DFT results

crystal, space group, case, method, remark, result
Al5AsSb4, "R3m, No. 160", -, DFT-PBEsol, without LO-TO splitting, highest zone-center phonon frequency 353 cm-1
Mg2Ge2AsP3, "C2, No. 5", -, HSEsol, -, calculated band gap 1.9 eV
CdHg2ZnTe4, P-4m2, +2% biaxial strain in the (110) plane, DFT-PBEsol, -, lowest optical phonon at the zone centre (negative if imaginary) 24.02 cm⁻¹
Hg4Se3S, "Amm2, No. 38", -, Stillinger-Weber (force field), -, volume 29 Å³/atom
Au2S, "Pn-3m, No. 224", pressure: 2 GPa, DFT-PBEsol, without LO-TO splitting, highest zone-center phonon frequency 424 cm-1
Sb2SiO5, Cmc21, -, DFT-r2SCAN, doubtful: it relaxed to a cell whose proportions differ from the given one's by over 8%, hole mass (harmonic mean over directions) 2.870 m_e; highest zone-centre vibration of the computed cell 1040 cm⁻¹
YAuGe, "P63mc, No. 186", -, rev-vdW-DF2, -, formation energy -0.9 eV/atom
BeSiP2, "I-42d, No. 122", -, DFT-PBEsol, -, elastic constant C44 85.89 GPa; highest zone-centre vibration of the computed cell 605.8 cm⁻¹; Poisson's ratio (Hill average) 0.210; longitudinal speed of sound in a polycrystal 8.776 km/s; transverse speed of sound in a polycrystal 5.317 km/s; elastic Debye temperature 687.2 K
LuSbO4, "C2/m, No. 12", -, SevenNet-l3i5 (machine-learned potential), -, formation energy -2.3 eV/atom
Cs2SCl4IBr, "I4mm, No. 107", -, MACE-MPA-0 (machine-learned potential), -, formation energy -1.1 eV/atom
PtPdCo4, "F-43m, No. 216", -, r²SCAN+rVV10, -, net magnetic moment 1.4 μB/atom
LaRh2Si2P, "I4/mmm, No. 139", -, DFT-HSE06, -, bulk modulus 118 GPa